Crystal, Space group, Case, Functional, Remark, Result, observed
TiSn2O6, P-31m, on the lattice of ZrSn2O6, GW (G0W0@HSE06), -, calculated minimum direct band gap 4.042 eV, -
BaHg₂P₂, #164, -, HSE06, -, calculated Eg 0.00 eV, -
ZnCdGe₂P₃As, #1, -, PBEsol, -, 50th-percentile optical transition energy 3.441 eV, -
RuPtCuAl₆, #99, -, MACE-MPA-0 (machine-learned potential), -, E_f -0.43 eV atom⁻¹, -
FeAu₉Zn₂, #123, -, PBEsol, -, density of states within about 0.4 eV of the Fermi energy 0.621 states/eV per atom; spin polarization near EF -44.84 %; maximum local spin moment 3.036 μ_B, -
Li₂MgCl₄, #65, on the lattice of Li2MgBr4, RS-DDH, -, calculated minimum direct band gap 8.324 eV, -
MgGeIn₂O₅, #156, -, rMGGAC, -, calculated Eg 1.35 eV, -
PbGe3, P-4m2, on the lattice of SnGe3, PBEsol, without LO-TO splitting, highest Γ-point phonon frequency 260 cm-1, -
wurtzite MgTe, #186, -1.5% uniaxial strain along [11-20], HSE06, -, lattice constant a 4.578 Å; unit-cell edge length c 7.466 Å; D_calc 3.764 g/cm³; mean nearest-neighbor separation 2.787 Å; shortest Te nearest-neighbour distance 2.787 Å; largest Te–ligand distance in the first coordination shell 2.800 Å, "unstrained MgTe (wurtzite, P63mc): a = 4.54, c = 7.39 Å (298 K), density 3.85 g/cm³"
TaIr, #221, -, LDA, doubtful: the cell is unstable against strain in DFT, elastic stiffness c11 113.5 GPa; elastic stiffness c12 382.4 GPa; elastic stiffness c44 70.64 GPa, -
BaSr₂FeO₅, #71, spins alternating (110) planes, WC, doubtful: it includes the strain energy of another functional's geometry, ΔE relative to the FM-initialized calculation 191.5 meV per Fe atom, -
In₅N₃As₂, #5, -, PBEsol, -, Debye characteristic temperature from elastic data 295.1 K, -
NaLi₂AcP₂, #164, -, HSE06, -, calculated Eg 1.48 eV, -
TiCo₇, #225, -, PET-OMat-S (machine-learned potential), -, average volume per atom 11.2 Å3/atom, -
Ru₃CuAl₂, #156, -, MACE-MPA-0 (machine-learned potential), -, average volume per atom 13.8 Å3/atom, -
L12 TiAl3, Pm-3m, "-3% uniaxial strain along [110], other dimensions held", r2SCAN, without LO-TO splitting, highest Γ-point phonon frequency 392 cm-1, -
NaUO4, R-3m, +2.4% biaxial strain in the (0001) plane, r2SCAN, -, lowest optical phonon frequency at Γ (imaginary shown as negative) 116.8 cm-1, -
MgY₂HfO₆, #146, -, MS0, -, calculated Eg 5.45 eV, -
MgMnCoPt, #215, -, HSE06, -, magnetic moment per atom 1.33 μ_B/atom, -
In₄AlP₄Sb, #44, +1.5% biaxial strain in the (001) plane, r2SCAN, -, largest Al–ligand distance in the first coordination shell 2.442 Å; out-of-plane strain ε⊥ for the (001) orientation -1.669 %, -
Mo4MnGaSe8, F-43m, -, PBEsol+DMFT, -, largest local d moment surviving at long times in the paramagnet 3.295 μ_B; largest instantaneous d-shell magnetic moment 3.456 μ_B, -
SnBi4S7, Cm, "-4.5% uniaxial strain along [100], other dimensions held", SevenNet-0 (machine-learned potential), -, strain energy 6.116 meV per atom; tension-positive uniaxial stress -1.647 GPa, -
YCrPd6, P4/mmm, -, PBEsol+DMFT, not the ground state, largest local d moment surviving at long times in the paramagnet 4.138 μ_B; largest instantaneous d-shell magnetic moment 4.260 μ_B, -
IrWO₄, #109, -, mBEEF, -, E_f -1.36 eV atom⁻¹, -
ZnGeO₃, #155, -, r2SCAN, -, average volume per atom 9.8 Å3/atom, -
B-Ta₂O₅, #15, -4.5% uniaxial strain along [100], evGW@r²SCAN, -, calculated Eg 5.61 eV, unstrained Ta2O5 (phase not stated): band gap 3.85 eV (crystalline)
V₅AlC₂, #187, -, PET-OMAD-S (machine-learned potential), -, E_f -0.43 eV atom⁻¹, -
RbAlSe₂O₈, #164, at 16 GPa, r2SCAN, -, average volume per atom 12.3 Å3/atom, -
Ba₂CaMgCd₂Bi₂As₂, #8, -, PET-MAD-S 1.6 (machine-learned potential), -, average volume per atom 30.6 Å3/atom, -
Pd₁₅AgSn₄, #123, -, HISS, -, calculated Eg 0.00 eV, -
ZnHgSSe, #156, on the lattice of CdHgSSe, HSE06, -, calculated minimum direct band gap 0.900 eV, -
HgInTeI, #156, +1.6% biaxial strain in the (0001) plane, HSE06+D3, -, average volume per atom 38.0 Å3/atom, -